Simulation summary

Calculations on the reaction O-H* + ZrCl4 → O-ZrCl3* + HCl (first ligand exchange) on hydroxylated α-Al2O3(0001), with 5.1 terminal OH and 5.1 bridging OH per nm² (1.37 nm² cell) with r2SCAN+rVV10 yield a zero-point correction to the transition-state energy (relative to the separated reactants) of 0.02 eV and a zero-point correction to the reaction energy (from the separated reactants to the separated products) of -0.09 eV.

Calculations on the band of the C-C stretch of CH3 bonded to C (mixed with the N-C stretch of CH2 bonded to C and N; the 3rd highest in wavenumber of 3 such; 2 modes per cell) at the reacting site after the step Si-H* + Hf(NEtMe)4 → Si-Hf(NEtMe)3* + HNEtMe on H-terminated Si(100)-(2×1) (one H per dimer atom) (1.2 nm² surface cell) with r2SCAN+rVV10 (remark: the product may have lower forms) yield a mean length of the stretching bonds of 1.526 Å, a Cartesian force constant between the bond's two atoms (along the bond) of 17.4 eV/Å² and a share of the named motion in the band of 33 %.

With RPBE//rev-vdW-DF2, we obtain for deligation of acetylacetonate, Al(acac)I2* → AlI₂* + acac*, on Al-terminated Ni₂Al₃(101̄1) (acac: acetylacetonate) (remark: DFT didn't follow the whole path) an activation barrier from the adsorbed reactant of 0.61 eV and an energy of the transition state relative to the gas-phase reactant of -0.30 eV.

Calculations on CHC* → CH* + C* on Al/Cu-terminated θ-CuAl₂(101) with harmonic transition-state theory on r2SCAN+rVV10//rev-vdW-DF2 (remark: the same calculation in rev-vdW-DF2 missed its lab check on barriers; the saddle has no imaginary mode on a rigid slab; the surface itself rearranges) yield a log10 of the forward rate constant in s⁻¹ (200 °C) of -0.2, a log10 of the forward rate constant in s⁻¹ (300 °C) of 2.1 and a log10 of the forward rate constant in s⁻¹ (400 °C) of 3.7.

Calculations on the reaction HCHO* → HCO* + H* on Ru(0001) precovered with 1.3 dmpd per nm² (1.59 nm² cell, dmpd: 2,4-dimethylpentadienyl) with rev-vdW-DF2 yield a C-H distance in the transition state (breaking bond) of 1.54 Å, a magnitude of the transition state's imaginary frequency (rigid slab) of 687 cm-1, a net Bader charge on the adsorbate in the transition state of -0.66 e and a zero-point correction to the forward barrier of -0.15 eV.

With rev-vdW-DF2, we obtain for SiH₂CH₃ adsorbed on the Co/Si-terminated (100) surface of CoSi precovered with 0.6 iPr-dad per nm² (1.56 nm² cell, iPr-dad: 1,4-diisopropyl-1,4-diazabutadiene) (remark: this method missed its lab check on clean surfaces; the clean surface's cell may differ in width) a change in adsorption energy from the clean surface (positive if weaker) of -0.16 eV.

Calculations on an In atom (bonded to 6 O at 2.08 to 2.26 Å) in In-Zn-O in the amorphous phase (In:Zn at. ratio 5:1) (pristine, quenched model 7) with LAK on r2SCAN geometries (remark: such values missed their lab check, which had only other elements; a learned potential made the glass) yield a quadrupole coupling C_Q of ¹¹⁵In of -160 MHz.

With PBEsol on HSE06 geometries, we obtain for the Al–Ti complex (Al_Hf–Ti_Hf) in o-hafnium oxide (Pca2₁) (charge 0, spin 1/2, about C1 symmetry, nucleus: Hf with 7 O at 2.05 to 2.29 Å, 3.57 Å from the atom with the most spin) (remark: a lower, rearranged state exists; the electron may be partly the host's own; the isotropic part lacks core polarization) an isotropic ¹⁷⁷Hf hyperfine coupling a of -9.30 MHz and an axial ¹⁷⁷Hf hyperfine coupling b (A∥ = a + 2b) of 0.37 MHz.

With LAK on r2SCAN geometries, we obtain for GaAlAs₂:C (P-4m2, [C] = 6.8×10²⁰ cm⁻³, 3.12% of As sites) (ordered alloy, neutral dopants in a periodic supercell, undoped r2SCAN lattice parameters, without SOC) (remark: not checked against measurements) a number of free holes per dopant of 1.

With HSE, we obtain for Ga-site Mg (Mg_Ga) in corundum-type gallium oxide (charge state +1) a distance from Mg to O (the nearest O) of 1.91 Å, a stretching force constant between Mg and O (the nearest O) of 9.0 eV/Å², a distance from Mg to O (the 2nd nearest O) of 1.96 Å, a stretching force constant between Mg and O (the 2nd nearest O) of 7.5 eV/Å², a distance from Mg to O (the 3rd nearest O) of 1.98 Å and a stretching force constant between Mg and O (the 3rd nearest O) of 5.6 eV/Å².

With r2SCAN+rVV10, we obtain for the reaction O-H* + YCp3 → O-Y(C5H5)2* + CpH (first ligand exchange) on hydroxylated bixbyite Y2O3(111), with 3.1 bridging OH per nm² (1.94 nm² cell) (remark: not checked against measurements) an adsorption energy before reaction (negative if bound) of -1.60 eV, a reaction energy (from the separated reactants to the separated products) of -0.72 eV, a reaction energy (from the separated reactants to the separated products, at the best site found) of -0.80 eV, a reaction energy (from the separated reactants to the adsorbed products, before desorption) of -1.18 eV and a desorption energy of the gaseous product of 0.46 eV.

With PBEsol on r2SCAN geometries, we obtain for an extra Ti atom in amorphous Si4O5N2 (charge +3, Fermi level at mid-gap, mean over cells' lowest sites) (remark: not checked against measurements; a learned potential made the glass) a solution energy (against bulk Ti) of 3.91 eV and a solution energy (against a free Ti atom) of -1.92 eV.

Calculations on a loss peak (mostly the O-H stretch of OH bonded to three Mg) in the infrared difference spectrum (after less before, reacting groups only, field normal to the surface, 20 cm-1 line width) of the step O-H* + Hf(NMe2)4 → O-Hf(NMe2)3* + HNMe2 on MgO(111) surface carrying 13.1 bridging OH groups per nm² (0.9 nm² surface cell) with r2SCAN+rVV10 (remark: not checked against measurements; the product may have lower forms) yield an infrared intensity lost (per cell, as that of one line of the same height) of 7.7 km/mol.

Calculations on manganese substituted on an W site at the coincidence interface of tetragonal WSi₂(110) with Si-terminated 3C-polytype SiC(111) (one solute per 0.71 nm² of interface, lattice-matched at 4:9 surface cells with a 0.2° twist, mismatch strain of -1.7% and -2.5% taken up by SiC) with r²SCAN (remark: this method missed its lab check; an idealized interface, with no sites tried inside the SiC; includes a transfer of charge that parted faces wouldn't have) yield a Rice-Wang change in the work of separation per solute atom (negative if embrittling) (solute on the SiC fracture surface) of 1.10 eV and a change in the work of separation per area (solute on the SiC fracture surface) of 0.25 J/m².

Calculations on chlorine interstitial defect in a-In-Ga-O, In/Ga = 1/2 (where at net charge -1 it sits as a chloride ion forming 2.56 Å, 2.56 Å and 2.73 Å Cl–In bonds, electron chemical potential at the CBM, referred to (1/2)Cl₂) with DD-PBE0 (remark: a learned potential made the glass; not checked against measurements; one site in one model; includes a lasting rearrangement of the glass) yield a formation energy (charge -1) of -0.99 eV.

Calculations on InAlP2 (P-4m2) with C on 6.25% of the P sites (1.4×10²¹ cm⁻³) (ordered alloy, periodic array of neutral dopants, at the undoped r2SCAN lattice, no spin-orbit coupling) with HSE06 on r2SCAN geometries (remark: not checked against measurements) yield a number of free holes per dopant of 1 and a calculated band gap of the undoped host of 2.265 eV.

With r2SCAN on r2SCAN+rVV10 geometries, we obtain for a surface Pt atom (bonded to 9 Pt, and to W of the adsorbate; 0.1 Å above the adsorbate-free surface's top heavy atom; one of 3 alike) beside the adsorbed product of the step WCl5 → WCl4* + Cl* on clean Pt(111) (θ = 0.94 nm⁻²) (remark: the program warned about the relaxation's electronic state; the product may have lower forms) a Bader charge of Pt (ground state) of -0.13 e, a Bader charge of Pt (with the core hole, counting its charge) of -0.06 e and a range of the initial-state Pt 4f7/2 shifts over the like atoms (highest less lowest) of 0.14 eV.

With DFT-LDA, we obtain for polar orthorhombic (Pca21) HfO2 with Al on 3.12% of the cation sites and H on 1.56% of the anion sites (stress-free, one quasi-random Hf31AlO63H cell, uniform polarization reversal through the tetragonal structure) (remark: the same calculation in r2SCAN+rVV10 missed its lab check; the tetragonal structure is distorted; real films switch at far lower fields) an intrinsic coercive field from the path's steepest slope (forward) of 19.6 MV/cm and an intrinsic coercive field from the path's steepest slope (backward) of 17.9 MV/cm.

With r²SCAN, we obtain for an N dangling bond (backed by two Si and one Ga) with added F near the interface of Si3N4 on the polar faces of GaN (1.3 Å into the amorphous Si3N4 from interface 1, the Ga face, (0001), of GaN against Si3N4) (remark: one site in one model; one charge is only metastable; the glass itself may hold the carrier; a lower structure may be missing; the passivant also bonds to other atoms; the passivant doesn't stay bonded at the defect; the defect moves or rebonds away from this site; the same calculation in HSE06 missed its lab check) a transition level above valence band of GaN (0/-1) of -0.33 eV.

Calculations on a Ga atom (neighbours O at 1.91, 1.94, 2.01 and 2.11 Å; H at 1.60 Å; nearest metal Ga at 3.11 Å; 1.6 Å from the defect) at interstitial H (charge -1; as H on metal; nearest metals Ga at 1.6 Å, Ga at 2.9 Å, In at 2.9 Å, In at 3.0 Å and Ga at 3.2 Å) in In-Ga-O in the amorphous phase (In:Ga at. ratio 3:1) with r²SCAN (remark: such values missed their lab check; a learned potential made the glass; usually not the lowest form at this charge) yield a quadrupole coupling C_Q of ⁷¹Ga of 17.2 MHz and a field-gradient asymmetry η of 0.26.

With r2SCAN+rVV10, we obtain for Si₂H₆ adsorption on fluorinated rutile-phase TiO₂(110) (5.2 F_t and 5.2 F_br per nm²) (coverage 0.87 per nm², reacted: split into SiH2F2 (with F2 from the surface, unbound) and SiH4 (unbound), 1 Si-H and 1 Si-Si bonds opened and 1 Si-H bond formed) (remark: not checked against measurements; electrons probably enter the slab's conduction band, so it's sensitive to the cell and method; depends on the slab's thickness; the surface is metastable, as it has a lower form; other products may be lower) a reactive adsorption energy from the gas (negative if exothermic) of -2.58 eV.

Calculations on an O atom (in C2H6ClO3Si; bonded to 2 O) of the adsorbed product of the step O-SiMe2Cl* + O3 → O-SiMeCl(OOOMe)* (earlier: SiMe2Cl2 binds at O-H and loses Cl as HCl) on α-cristobalite SiO₂(101) surface with 4.9 single silanol groups per nm² (θ = 0.61 nm⁻²) with HSE06 ΔSCF on r2SCAN+rVV10 geometries (remark: not checked against measurements; the product may have lower forms; less sure, as electrons probably drifted into a level that the hole pulls down) yield a core-level O 1s binding-energy shift (relative to O bonded to 2 O in gaseous O3) of -6.44 eV.

With B3LYP-D4/C-PCM, we obtain for the second intermediate in the aqueous cleavage of the Si-Si bond of SiH(OH)-Si on an edge of a ten-atom cage cut from silicon and capped with H, as on a (100) face (a cluster model of silicon) by water (helped by H3PO4) (3 further explicit waters, etchant at 1 mol/L, associative path; at this point: with the bond broken and a new group on the center) a Si-Si distance (bond to the leaving group) of 4.242 Å.

Calculations on a surface O atom (bonded to 3 La, and to Mo of the adsorbate; 0.3 Å below the adsorbate-free surface's top heavy atom) beside intact adsorbed MoF6 on hydroxylated hexagonal La2O3(0001), with 10.0 OH per nm² (coverage 0.83 per nm²) with r2SCAN ΔSCF on r2SCAN+rVV10 geometries (remark: its lab check passed, but had no case like this; one of several forms of this termination; the surface is metastable, as it has a lower form; the substrate's O line converged slowly; a bond of the surface opens) yield an initial-state part of the O 1s shift (relative to the substrate's own line) of 2.91 eV.

Calculations on γ-InSe (R3m) with As on 6.25% of the Se sites (1.1×10²¹ cm⁻³) (bulk layered crystal, periodic array of neutral dopants, site beside 3 In (in its layer's lower half, along z), at the undoped r2SCAN+rVV10 lattice, site symmetry 3m, no spin-orbit coupling) with r2SCAN on r2SCAN+rVV10 geometries (remark: not checked against measurements; another form is close in energy, and other methods may prefer it) yield a Fermi level below the valence band edge of 0.334 eV and a Fermi level below the conduction band edge of 1.012 eV.

Calculations on Ca and Zr co-doped wurtzite AlN (8.33% and 8.33% of cation sites, respectively) ((0001) film, ε_xx = ε_yy = +3%, single SQS cell (Al₄₀Ca₄Zr₄N₄₈)) with GGA-PBEsol (remark: the same calculation in HSE06 missed its lab check) yield a calculated band gap (counting any defect levels) of 2.21 eV.

Calculations on a freestanding Hf₀.₅Zr₀.₅O₂ membrane with (100) faces and 6 cation layers, derived from the polar oIII polymorph (Pca2_1) (P_s along c, interleaved Hf and Zr atomic layers, double-sided H₂O adsorption, 2 per side per 26 Å² cell) with r2SCAN+rVV10 (remark: not checked against measurements; the bare film is only metastable; sensitive to the arrangement of H) yield a change in ionisation energy from the bare film (from the bulk band edge, mean of both faces) of -1.63 eV.

With RPBE ΔSCF on r2SCAN+rVV10 geometries, we obtain for a surface Al atom (bonded to 9 Al, and to Al of the adsorbate; level with the adsorbate-free surface's top heavy atom; one of 2 alike) beside the adsorbed product of the step AlHMe2 → AlMe2* + H* on clean Al(111) (θ = 0.91 nm⁻²) (remark: its lab check passed, but had no case like this; the product may have lower forms) a core-level Al 2p3/2 binding energy (from the Fermi level, calibrated to one measured line) of 72.51 eV and a core-level Al 2p3/2 binding-energy shift (relative to the substrate's own line) of -0.13 eV.

With r2SCAN+rVV10, we obtain for Cd-site Zn (Zn_Cd) in ordered Mg₀.₇₅Cd₀.₂₅Te (P4̄3m) (ordered alloy) a Bader charge of the Zn atom (defect charge 0) of 0.64 e.

Calculations on indium phosphide (InP) (P6₃mc) (wurtzite phase) with r²SCAN yield a Bader charge of In (on the site beside 4 P) of 0.97 e and a Bader charge of P (on the site beside 4 In) of -0.97 e.

Calculations on an N vacancy with added F (charge +2; 1.4 Å into the GaN from the interface at the Ga face (0001) of GaN; nearest its centre are F at 0.0 Å, Ga at 2.1 Å and Ga at 2.1 Å) in a stack of SiO2 on the polar faces of GaN with PBEsol on HSE06 geometries (remark: atoms' shifts narrowly missed their lab check; one small model of the interface) yield an initial-state N 1s binding-energy shift caused by the defect (one atom 3.4 Å from the defect's centre, the higher in value of 2 sorts there) of 0.98 eV and an initial-state Ga 2p binding-energy shift caused by the defect (one atom 3.4 Å from the defect's centre) of 1.04 eV.

With RPBE//rev-vdW-DF2, we obtain for IrCl(CO)₃* on O-precovered Ir(111), 7.8 O nm⁻² (supercell area of 1.03 nm²) (remark: the same calculation in rev-vdW-DF2 missed its lab check on clean surfaces; it may split as it lands) a change in adsorption energy from the clean surface (positive if weaker) of 1.50 eV.